Calculated properties

- SrSeO4 (space group P21/c), (001) surface, 6.9 Å film: PBEsol+D3(BJ) E_vac − E_VBM 7.5 eV
- CaI₂ (space group R3̄m), isolated sheet, 2 layers: r2SCAN+D3(BJ) E_vac − E_VBM 7.0 eV
- Ge₂Si (space group I4₁/amd), (101) face, 3.9 Å film, hydrogen-capped: AM05 E_vac − E_VBM 4.8 eV
- Cd₂Zn₃S₅ (space group C2), (100) face, 8.8 Å film: DFT (r2SCAN) E_vac − E_VBM 5.8 eV
- AgBi₂Se₃Cl (space group P2₁/m), (010) face, 6.1 Å film: DFT (r2SCAN) E_vac − E_VBM 5.6 eV
- InAlPSb (space group P3m1), (112̄0) face, 8.5 Å film: DFT-PBEsol E_vac − E_VBM 5.0 eV
- Ga₂Ge₂O₇ (space group P2₁/c), (010) face, 14.6 Å film: DFT (r2SCAN) E_vac − E_VBM 8.1 eV
- BaLaCuS₃ (space group P2₁/m), (010) face, 4.1 Å film: AM05 E_vac − E_VBM 4.0 eV
- monoclinic HfO₂ (space group P2₁/c), (100) face, 15.1 Å film: sX-LDA E_vac − E_VBM 8.6 eV
- InGaPSb (space group Cm), (010) face, 10.6 Å film: PBEsol+D3 E_vac − E_VBM 4.8 eV
- NaCuBrI (space group P3m1), (11-20) surface, 6.5 Å film: hybrid DFT (HSE06) E_vac − E_VBM 6.3 eV
- LuScO₃ (space group Pnma), (100) face, 5.6 Å film: DFT-PBEsol E_vac − E_VBM 5.7 eV
- HfMnO₄ (space group P2/c), (010) face, 10.3 Å film: hybrid DFT (HSE06) (remark: not the ground state) E_vac − E_VBM 8.5 eV
- Mg2Zn3S4Se (space group Cm), (010) surface, 5.9 Å film: DFT (r2SCAN) E_vac − E_VBM 6.2 eV
- AgCdAlTe₃ (space group Cm), (010) face, 11.1 Å film: hybrid DFT (HSE06) E_vac − E_VBM 5.8 eV
- Cu2CdSiS2Se2 (space group Fmm2), (110) surface, 11.1 Å film: BEEF-vdW E_vac − E_VBM 5.7 eV
- CoSBr (space group C2/m), isolated sheet, 1 layer: r2SCAN+rVV10 E_vac − E_VBM 6.0 eV
- ZnO (space group Pnma), (001) face, 7.8 Å film: DFT (LDA) E_vac − E_VBM 5.7 eV [experiment: ZnO (P63mc): ionisation energy 7.82 eV (photothreshold)]
- RbCaCl₃ (space group R3c), (112̄0) face, 15.1 Å film: DFT-PBEsol E_vac − E_VBM 7.1 eV
- In2PAs (space group Pca21), (100) surface, 10.9 Å film: DFT-PBEsol E_vac − E_VBM 4.9 eV
- Lu2Te3 (space group Fddd), (001) surface, 6.3 Å film: DFT (r2SCAN) E_vac − E_VBM 5.0 eV
- CuVO₃ (space group Cm), (010) face, 11.0 Å film: hybrid DFT (HSE06) E_vac − E_VBM 5.1 eV
- Sr₂TeH₂ (space group I4/mmm), (100) face, 12.3 Å film: N12-SX E_vac − E_VBM 2.5 eV
- Al₅As₃Sb₂ (space group R3m), (112̄0) face, 8.3 Å film: DFT (r2SCAN) E_vac − E_VBM 5.3 eV
- Bi2Sb4SeTe8, neutral Se-on-Sb antisite (site 3 of 4) in a sheet, 30-atom cell: HISS (remark: doubtful) E_vac − E_VBM 5.4 eV
- In₂Al₃P₅ (space group C2), (100) face, 13.3 Å film: PBEsol+D3(BJ) E_vac − E_VBM 4.6 eV
- Nb₂Mo₃S₇Se₃ (space group Cm), isolated sheet, 1 layer: rVV10 (remark: doubtful) E_vac − E_VBM 6.0 eV
- MgSnO2 (space group Pmm2), sheet, 2 layers: r2SCAN+rVV10 (remark: doubtful) E_vac − E_VBM 3.9 eV
- CaAgAsO₄ (space group I4̄), (100) face, 13.9 Å film: hybrid DFT (HSE06) E_vac − E_VBM 6.9 eV
- Sr₂ZnNAs (space group P2₁/m), (100) face, 6.5 Å film: hybrid DFT (HSE06) E_vac − E_VBM 2.5 eV
- BiSb2GaSe6, sheet: DFT-PBEsol E_vac − E_VBM 5.3 eV
- rhombohedral CrCl₃ (space group R3̄), isolated sheet, 2 layers: DFT (r2SCAN) E_vac − E_VBM 7.4 eV